Task: estimate the PBEsol+SOC result for Ba₂FrF₅ in I4/mmm, no. 139 (remark: doubtful: it includes the strain energy of another functional's geometry).
Answer: ΔEf -3.44 eV atom⁻¹

Q: What does PBEsol give for NbHfY₂Si₂ in P-4m2, no. 115?
A: The ΔEf is -0.68 eV atom⁻¹.

Task: estimate the HSE06 result for Pd₈CuCo in Cmmm, no. 65 (under an applied pressure of 6 GPa).
Answer: density of electronic states g(E) within roughly 0.2 eV on either side of the Fermi level 0.501 states/eV per atom, spin polarization ratio near the Fermi energy -61.99 % and maximum spin magnetic moment on a single atom 2.530 Bohr magnetons

Task: estimate the evGW0@PBEsol result for BeCN₂ in I-42d, no. 122 (under an applied pressure of 3 GPa).
Answer: calculated smallest direct gap 7.100 eV